We ran r²SCAN on Co on Si's site in CoSi (P213) and found that its relaxation volume in a 128-site supercell is 2.7 Å³, its Bader net charge of the cobalt atom in the antisite defect is 0.22 e and its μ(Co) of the antisite atom is 1.90 μB.
When Si on Sn's site in rutile SnO2 (P42/mnm) (charge +1, spin 1/2, about C2v symmetry, nucleus: O with 1 Si at 2.13 Å and 2 Sn at 2.24 Å, with the most spin) is calculated with DD-PBE0 on HSE06 geometries, the a<sub>iso</sub>(¹⁷O) is -52.6 MHz, the ¹⁷O dipolar hyperfine coupling T (A∥ = a<sub>iso</sub> + 2T) is -130 MHz, the ¹⁷O C<sub>Q</sub> is -12.5 MHz and the N↑ − N↓ in the atom's Voronoi cell is 0.883 electrons.
When gaseous TiCp(OMe) (name: (cyclopentadienyl)(methoxo)titanium) is calculated with B2GP-PLYP-D3(BJ)//ωB97X-D3(BJ) (remark: the singlet is spin-contaminated, so the true gap is probably about twice this), the E(singlet) − E(triplet) is 0.35 eV.
We ran ωB97M-V//ωB97X-D3(BJ) on the gas-phase dissociative electron attachment e⁻ + Zr(MeCp)2Me → Zr(MeCp)Me + MeCp⁻ (remark: not checked against measurements) and found that its thermochemical threshold E<sub>th</sub>(0 K) is 3.16 eV.
We ran PBEsol ΔSCF on r2SCAN+rVV10 geometries on a C atom (bonded to 3 H and C) of intact adsorbed BuSH on amorphous SiO<sub>2</sub> after drying, with 1.4 free OH/nm² and exposed, strained Si centers (at a coverage of 0.69/nm²) (remark: not checked against measurements; one small patch, and a learned potential made the glass; the surface is metastable, as it has a lower form) and found that its core-level C 1s binding-energy shift (relative to C bonded to 3 H and C in gaseous BuSH) is -0.42 eV.
We ran ωB97M-V//PBE0-D3(BJ) on the gas-phase reaction MgF2 + NH3 → MgF(NH2) + HF (remark: not checked against measurements) and found that its 298 K reaction enthalpy is 113.3 kJ mol⁻¹, its Gibbs free energy of reaction at 298 K and 1 bar is 110 kJ mol⁻¹, its Gibbs free energy of reaction at 500 K and 1 bar is 107 kJ mol⁻¹ and its Gibbs free energy of reaction at 700 K and 1 bar is 103 kJ mol⁻¹.
We ran r2SCAN with semicore states on an O atom (bonded to 3 In and 1 Zn at 2.09 to 2.23 Å) in amorphous multicomponent oxide with In, Ga and Zn cations in a mole ratio of 3:1:1 (quenched sample no. 4, free of defects) (remark: such values missed their lab check; a learned potential made the glass) and found that its ¹⁷O quadrupolar coupling constant C_Q is 3.81 MHz.
We ran r2SCAN+rVV10 on SiMe3(NMe2) adsorbed on Si(100)-(2×1), with one H on each dimer atom (intact molecule, surface coverage 0.85 nm^-2) and found that its net charge of the adsorbed species by Bader partitioning is 0.02 e and its ΔE<sub>vac</sub> on adsorption is -0.19 eV.
We ran rev-vdW-DF2 with spin-orbit coupling on 2L SnSe<sub>2</sub> with antiparallel AbC-AcB stacking order (under -4% biaxial strain, stacking listed bottom to top, anions in uppercase) (remark: not checked against measurements) and found that its VB edge position at Γ relative to E<sub>vac</sub> on the upper side is -5.555 eV, its VBM weight on layer 1 from the bottom is 65 %, its VBM weight on layer 2 from the bottom is 35 %, its conduction band edge at M with respect to the vacuum level above the slab is -5.329 eV, its layer-resolved CBM weight (layer 1, numbered bottom to top) is 36 % and its layer-resolved CBM weight (layer 2, numbered bottom to top) is 64 %.
When gas-phase SH⁺ formation via e⁻ + Si(SH)<sub>3</sub> → Si(SH)<sub>2</sub> + SH⁺ + 2e⁻ is calculated with ωB97M-V//ωB97X-D3(BJ) (remark: not checked against measurements), the thermochemical threshold E<sub>th</sub>(0 K) is 12.20 eV.
We ran RPBE//rev-vdW-DF2 on Ta(CH<sub>3</sub>)Br<sub>4</sub>(ads) → TaBr<sub>4</sub>(ads) + CH<sub>3</sub>(ads) on Al<sub>3</sub>Ta(110) with Al termination and found that its forward barrier E<sub>a</sub>,fwd, referenced to the adsorbed reactant is 0.37 eV.
We ran RPBE on the Mo monomer on Co(0001) with a quarter of the first-layer atoms replaced by Pd (remark: functionals disagree on its spin; the added element's arrangement is assumed) and found that its nearest Co neighbor distance in the transition-state geometry of the most favorable hop is 2.16 Å, its Δz from the clean surface's topmost atom, at the saddle point of the hop with the lowest activation energy is 1.61 Å, its Bader charge at the saddle point for the most favorable hop is 0.46 e and its magnitude of the adatom's Hirshfeld spin moment at the transition state of the lowest-barrier hop is 2.91 μB.